{"compound": "gaseous InBr3(SMe2)", "system": "name: tribromo(dimethyl sulfide)indium", "method": "binary-encounter-Bethe (BEB) theory on G0W0 levels//ωB97X-D3(BJ)", "remark": "this method missed its lab check", "total electron-impact ionization cross section at the peak [Å²]": 26.7}
{"compound": "gaseous CHCl", "system": "name: chloromethylene", "method": "binary-encounter-Bethe (BEB) theory on G0W0 levels//ωB97X-D3(BJ)", "remark": "this method missed its lab check; a ground state's spin is unsure", "total electron-impact ionization cross section at the peak [Å²]": 5.79}
{"compound": "gaseous AlMe", "system": "name: methylaluminium", "method": "binary-encounter-Bethe (BEB) theory on G0W0 levels//ωB97X-D3(BJ)", "remark": "this method missed its lab check", "total electron-impact ionization cross section at the peak [Å²]": 7.46}
{"compound": "gaseous BHCl2", "system": "name: dichloroborane", "method": "binary-encounter-Bethe (BEB) theory on G0W0 levels//ωB97X-D3(BJ)", "remark": "this method missed its lab check", "total electron-impact ionization cross section at the peak [Å²]": 8.74}
{"compound": "gaseous GeH2(AsH3)", "system": "name: (arsine)dihydridogermanium", "method": "binary-encounter-Bethe (BEB) theory on G0W0 levels//ωB97X-D3(BJ)", "remark": "this method missed its lab check", "total electron-impact ionization cross section at the peak [Å²]": 10.9}
{"compound": "gaseous Cr(PF3)2", "system": "name: bis(trifluorophosphine)chromium", "method": "binary-encounter-Bethe (BEB) theory on G0W0 levels//ωB97X-D3(BJ)", "remark": "not checked against measurements", "total electron-impact ionization cross section at the peak [Å²]": 17.4, "electron kinetic energy at the ionisation cross-section peak (E_peak) [eV]": 102}
{"compound": "gaseous Rh(acac)3", "system": "name: tris(acetylacetonato)rhodium", "method": "binary-encounter-Bethe (BEB) theory on G0W0 levels//ωB97X-D3(BJ)", "remark": "not checked against measurements", "total electron-impact ionization cross section at the peak [Å²]": 56.3, "electron kinetic energy at the ionisation cross-section peak (E_peak) [eV]": 78}
{"compound": "gaseous Si(NMe2)2(OiPr)", "system": "name: bis(dimethylamido)(isopropoxo)silicon", "method": "binary-encounter-Bethe (BEB) theory on G0W0 levels//ωB97X-D3(BJ)", "remark": "this method missed its lab check", "total electron-impact ionization cross section at the peak [Å²]": 31.3}